formula; space group; method; result
V6ReOs; P4/mmm, No. 123; r2SCAN; "NN V–Os separation 2.59 Å; NN V–Re separation 2.59 Å; shortest V–V distance 2.59 Å"
Sc2Nb; C2/m; r2SCAN; "shear modulus μ 39.2 GPa; Young's modulus (Y) 101 GPa; Poisson's ratio σ 0.29; mass density 4.62 g/cm3; hydrostatic bulk modulus 80.6 GPa; universal elastic anisotropy index 0.49"
Cu2ZrIn; P63/mmc, No. 194; r2SCAN; "wavelength of the reflectance dip 430 nm; R at the reflectance dip 45 %"
In2Ga5Al; P-1; r2SCAN; "avg. Bader vol. (In) 23.4 Å3; avg. Bader vol. (Ga) 20.8 Å3; avg. Bader vol. (Al) 13.4 Å3"
NiMnCl4; P2/m, No. 10; HSE06; calculated minimum direct band gap 3.72 eV
Ti6AlSb2; P-62m, No. 189; r2SCAN; "N_3d(EF) of Ti in states/(eV·Ti atom) 0.47; N_3p(EF) of Al in states/(eV·Al atom) 0.059; N_5s(EF) of Sb in states/(eV·Sb atom) 0.001; N_5p(EF) of Sb in states/(eV·Sb atom) 0.057"
C2HK5N4; P4/ncc; r2SCAN+rVV10; bulk modulus B 30 GPa
TlBi3O4Br2; Amm2, No. 38; r2SCAN; "number of electrons in occupied 6s states per Tl atom 1.9; occupied Tl 6s band centre relative to the VBM -2.99 eV; number of electrons in occupied 6p states per Tl atom 0.7; occupied Tl 6p band centre relative to the VBM -2.74 eV; number of electrons in occupied 6s states per Bi atom 1.7; occupied Bi 6s band centre relative to the VBM -8.96 eV"
LiGeTaO5; P21/c, No. 14; r2SCAN; splitting of the top two valence bands 0.00 eV
Se2O5; P21/c, No. 14; r2SCAN+rVV10; "electron DOS effective mass 3.6 mₑ; Nc at 300 K 1.7e+20 cm⁻³; CB1–CB2 separation 0.00 eV; effective mass of a hole (m*h) 2.7 mₑ; hole density-of-states effective mass 3.7 mₑ; valence-band effective DOS at 300 K 1.8e+20 cm⁻³"
La2NiGa12; P4/nbm, No. 125; r2SCAN; "interband ε2 at 3 eV 25; interband ε2 at 5 eV 6.8"
TiIrZn; P-3m1, No. 164; r2SCAN; "color coordinate L* 78; a* (CIELAB colour) 2; CIE b* 5; CIE 1976 a,b chroma 6"